Q: What does HISS give for a Si dangling bond (backed by two Si and one Ge, a model of the Pb1 centre) near the interface of SiO2 on fully strained Si0.5Ge0.5(001) (a_∥ = a_Si) (1.0 Å into the Si0.5Ge0.5 from interface 1, total charge 0, reaction: Si• + H2O → Si-OH + H) (remark: one path at one site in one model; the bonds that change differ from those named; the released atom ends up bonded, not free; an end point may not be fully relaxed; the products have a lower arrangement; the end differs between HSE06 and r2SCAN; not checked against measurements)?
A: The reverse barrier is 1.39 eV and the reaction energy (final less initial state) is 0.52 eV.

Q: What does HSE06+D3(BJ) give for a regular Al-O bond near the interface of amorphous Al2O3 on SnO(001) (0.4 Å into the amorphous Al2O3 from interface 1, total charge 0, reaction: Al-O + H2 → Al-H + H-O) (remark: one path at one site in one model; an end point may not be fully relaxed; may include a change elsewhere in the stack; the products have a lower arrangement; not checked against measurements)?
A: The reverse barrier is 0.39 eV and the reaction energy (final less initial state) is -0.03 eV.

Task: estimate the ωB97M-V//r²SCAN+rVV10 result for the reaction O-H* + ZrCp(NMe2)3 → O-Zr(C5H5)(NMe2)2* + HNMe2 (first ligand exchange) on hydroxylated α-cristobalite SiO2(101) with 4.9 single silanols per nm² (1.63 nm² simulation cell) (remark: r2SCAN+rVV10 missed its lab check on barriers; a barrierless path may exist; a higher saddle may lie on the way; the saddle covers only a later part of the step; the saddle covers only part of the step).
Answer: reverse barrier (from the adsorbed products) 0.39 eV

Q: What does ωB97M-V//r²SCAN+rVV10 give for the reaction Zn(C2H5)2(g) + NH2* → NH(ZnC2H5)* + C2H6(g) (exchange with a surface group; the two bonds swap partners) at a surface Ga atom on otherwise H-covered GaN(0001) (H on three top atoms in four, a neighbouring Ga bears H, 1.05 nm² cell) (remark: not checked against measurements; a barrierless path may exist; a higher saddle may lie on the way; the saddle covers only a later part of the step; the saddle covers only part of the step; the surface rearranged as it relaxed)?
A: The reverse barrier (from the adsorbed products) is 0.58 eV.

Task: estimate the r²SCAN+rVV10 result for the reaction OH* + H2S → SH* + H2O (surface group's replacement) on OH-functionalized amorphous InGaZnO4 (6.9 groups/nm²) (computational cell spanning 1.16 nm^2) (remark: not checked against measurements; a higher saddle may lie on the way; one patch of a glass that a learned potential made; other bonds change too; the saddle covers only a later part of the step; the saddle covers only part of the step).
Answer: reverse barrier (from an intermediate) 0.60 eV

Task: estimate the rev-vdW-DF2//r²SCAN+rVV10 result for the ligand transfer O* + PCl3 → O-PCl2* + Cl*, which hands Cl to a top Ti atom (originally bonded to 5 O) on bare r-TiO2(110) (r = rutile) (in-plane supercell area: 1.15 nm2) (remark: not checked against measurements; a higher saddle may lie on the way; a lower path may exist; a spin crossing wasn't calculated; its electronic state is in doubt; other bonds change too; sensitive to the slab's thickness; the saddle covers only a later part of the step; the saddle covers only part of the step).
Answer: reverse barrier 0.51 eV

Task: estimate the HSE06-D3(BJ)//r²SCAN+rVV10 result for the etch step (*Si)3SiBr + HF(g) → (*Si)2SiBrF + *SiH (HF breaking the Si-Si back bond) on (111) surface of silicon with every outermost atom terminated by a single bromine atom (lateral cell size: 1.15 nm²) (remark: r2SCAN+rVV10 missed its lab check on barriers; a higher saddle may lie on the way; other bonds change too; the product probably lies well above its usual form).
Answer: reverse barrier 1.73 eV

Q: What does HISS give for a Si-centred dangling bond with O₂Si back-bonds near the interface of SiO2 grown on Si(110) (1.4 Å into the amorphous SiO2 from interface 1, total charge 0, reaction: Si-H + NH3 → Si-NH2 + H2) (remark: one path at one site in one model; an end point may not be fully relaxed; more than one step, with one saddle converged; not checked against measurements)?
A: The reverse barrier is 2.18 eV.